First-principles data

amorphous InGaZnO_x (In/Ga/Zn molar ratio 5/1/6), O atom (bonded to 2 In and 1 Zn; 3.32 Å from the defect) at interstitial H (charge -1; as H on metal; nearest metals Zn at 1.7 Å, Zn at 1.7 Å, Ga at 2.8 Å, Zn at 3.0 Å and In at 3.1 Å) / HSE06 on r2SCAN geometries (remark: such values missed their lab check; a learned potential made the glass; usually not the lowest form at this charge) / quadrupole coupling C_Q of ¹⁷O 4.76 MHz
amorphous Ga-Zn oxide (Ga:Zn = 1:5), O atom (bonded to 4 Zn; 3.90 Å from the defect) at an O vacancy (charge 0; the missing O was bonded to 4 Zn; nearest metals Zn at 1.5 Å, Zn at 1.6 Å, Zn at 2.3 Å, Zn at 2.4 Å and Zn at 3.6 Å) / DFT (r2SCAN) (remark: such values missed their lab check; a learned potential made the glass) / quadrupole coupling C_Q of ¹⁷O -1.90 MHz / field-gradient asymmetry η 0.52
amorphous InGaZnO4 (cooled at 270 K/ps), O atom (bonded to 1 In, 1 Ga and 1 Zn; 3.11 Å from the defect) at an O vacancy (charge +2; the missing O was bonded to 2 In and 1 Ga; nearest metals Ga at 2.1 Å, In at 2.4 Å, In at 2.8 Å, Ga at 3.5 Å and In at 3.8 Å) / DFT (r2SCAN) (remark: such values missed their lab check; a learned potential made the glass; includes a lasting rearrangement of the glass) / quadrupole coupling C_Q of ¹⁷O 4.37 MHz / field-gradient asymmetry η 0.26
amorphous InGaZnO_x (In/Ga/Zn molar ratio 2/2/1), O atom (bonded to 1 In, 1 Ga and 1 Zn; 3.25 Å from the defect) at interstitial H (charge -1; as a hydroxyl; nearest metals In at 2.6 Å, In at 2.6 Å, In at 2.7 Å, Ga at 2.8 Å and In at 2.8 Å) / HSE06 on r2SCAN geometries (remark: such values missed their lab check; a learned potential made the glass; it may ionize in a larger cell; metals trap two of the electrons, and in HSE06 such forms are almost never as stable as charge +1) / quadrupole coupling C_Q of ¹⁷O 4.28 MHz
a-In-Ga-O (cation ratio In:Ga = 1:5), O atom (bonded to 4 Ga; 3.08 Å from the defect) at interstitial H (charge -1; as a hydroxyl; nearest metals Ga at 2.3 Å, Ga at 2.4 Å, In at 2.6 Å, Ga at 2.8 Å and Ga at 3.0 Å) / LAK on r2SCAN geometries (remark: such values missed their lab check; a learned potential made the glass; metals trap two of the electrons, and in HSE06 such forms are almost never as stable as charge +1) / quadrupole coupling C_Q of ¹⁷O -4.02 MHz
amorphous InGaZnO_x (In/Ga/Zn molar ratio 4/2/3), O atom (bonded to 3 In and 1 Zn; 3.16 Å from the defect) at an O vacancy holding one H (charge +1; as H on metal; the missing O was bonded to 3 In; nearest metals In at 2.0 Å, In at 2.2 Å, In at 2.2 Å, Ga at 3.0 Å and Zn at 3.1 Å) / LAK on r2SCAN geometries (remark: such values missed their lab check; a learned potential made the glass) / quadrupole coupling C_Q of ¹⁷O -3.71 MHz
amorphous InGaZnO_x (In/Ga/Zn molar ratio 1/3/2), O atom (bonded to 1 In and 2 Zn; 2.74 Å from the defect) at an O vacancy holding one H (charge -1; as H on metal; the missing O was bonded to 1 In and 2 Ga; nearest metals Ga at 1.5 Å, Ga at 1.7 Å, In at 2.7 Å, Zn at 3.1 Å and In at 3.5 Å) / LAK on r2SCAN geometries (remark: such values missed their lab check; a learned potential made the glass; metals trap two of the electrons, and in HSE06 such forms are almost never as stable as charge +1) / quadrupole coupling C_Q of ¹⁷O 4.56 MHz
amorphous InGaZnO_x (In/Ga/Zn molar ratio 4/1/1), O atom (bonded to 1 In, 1 Ga and 2 Zn; 2.82 Å from the defect) at an O vacancy holding one H (charge -1; as H on metal; the missing O was bonded to 2 In, 1 Ga and 1 Zn; nearest metals Zn at 1.8 Å, In at 1.8 Å, Zn at 2.5 Å, In at 2.7 Å and In at 3.5 Å) / LAK on r2SCAN geometries (remark: such values missed their lab check; a learned potential made the glass; it may ionize in a larger cell; metals trap two of the electrons, and in HSE06 such forms are almost never as stable as charge +1) / quadrupole coupling C_Q of ¹⁷O 3.38 MHz
amorphous In-Zn oxide (In:Zn = 2:1), O atom (bonded to 3 In and 1 Zn; 3.54 Å from the defect) at interstitial H (charge +1; as a hydroxyl; nearest metals Zn at 2.3 Å, In at 2.6 Å, In at 2.7 Å, In at 2.8 Å and In at 2.8 Å) / DFT (r2SCAN) (remark: such values missed their lab check; a learned potential made the glass) / quadrupole coupling C_Q of ¹⁷O -3.45 MHz / field-gradient asymmetry η 0.34
amorphous InGaZnO_x (In/Ga/Zn molar ratio 2/1/3), O atom (bonded to 2 In and 2 Zn; 2.82 Å from the defect) at interstitial H (charge -1; as a hydroxyl; nearest metals Ga at 2.4 Å, Zn at 2.5 Å, Zn at 2.5 Å, In at 2.5 Å and Zn at 2.6 Å) / DFT (r2SCAN) (remark: such values missed their lab check; a learned potential made the glass; it may ionize in a larger cell; metals trap two of the electrons, and in HSE06 such forms are almost never as stable as charge +1; includes a lasting rearrangement of the glass) / quadrupole coupling C_Q of ¹⁷O 2.76 MHz / field-gradient asymmetry η 0.34
amorphous InGaZnO_x (In/Ga/Zn molar ratio 1/1/2), O atom (bonded to 1 Ga and 2 Zn at 1.85 to 1.93 Å), defect-free, quenched sample 1 / r2SCAN with semicore states (remark: such values missed their lab check; a learned potential made the glass) / quadrupole coupling C_Q of ¹⁷O 4.27 MHz
amorphous InGaZnO_x (In/Ga/Zn molar ratio 10/1/1), O atom (bonded to 3 In and 1 Zn; 3.12 Å from the defect) at an O vacancy (charge 0; the missing O was bonded to 3 In; nearest metals In at 2.0 Å, In at 2.1 Å, In at 2.3 Å, In at 2.9 Å and Zn at 3.2 Å) / LAK on r2SCAN geometries (remark: such values missed their lab check; a learned potential made the glass; it may ionize in a larger cell) / quadrupole coupling C_Q of ¹⁷O -1.90 MHz
amorphous InGaZnO_x (In/Ga/Zn molar ratio 2/1/1), O atom (bonded to 1 In, 1 Ga and 1 Zn; 2.76 Å from the defect) at an O vacancy holding two H (charge 0; as two H on metals; the missing O was bonded to 2 In and 2 Zn; nearest metals Zn at 2.0 Å, In at 2.1 Å, In at 2.2 Å, Zn at 2.5 Å and Zn at 3.4 Å) / LAK on r2SCAN geometries (remark: such values missed their lab check; a learned potential made the glass) / quadrupole coupling C_Q of ¹⁷O 4.05 MHz
amorphous In2O3, O atom (bonded to 3 In at 2.10 to 2.13 Å), defect-free, quenched sample 4 / r2SCAN with semicore states (remark: such values missed their lab check; a learned potential made the glass) / quadrupole coupling C_Q of ¹⁷O 4.81 MHz
amorphous InGaZnO_x (In/Ga/Zn molar ratio 2/1/2), O atom (bonded to 2 In and 2 Zn at 1.94 to 2.33 Å), defect-free, quenched sample 4 / r2SCAN with semicore states (remark: such values missed their lab check; a learned potential made the glass) / quadrupole coupling C_Q of ¹⁷O 3.33 MHz
amorphous In-Ga-Zn oxide (In:Ga:Zn = 5:1:3), O atom (neighbours Ga at 1.88 Å (which has 5 O), Zn at 1.90 Å (3 O), In at 2.22 Å (6 O), In at 2.51 Å (6 O); 3.14 Å from the defect) at an O vacancy holding one H (charge +1; as H on metal; the missing O was bonded to 1 Ga and 2 Zn; nearest metals Ga at 1.8 Å, Zn at 2.0 Å, Zn at 2.3 Å, Zn at 2.9 Å and Zn at 3.2 Å) / HSE06 on r2SCAN geometries (remark: such values missed their lab check; a learned potential made the glass) / quadrupole coupling C_Q of ¹⁷O 3.15 MHz / field-gradient asymmetry η 0.24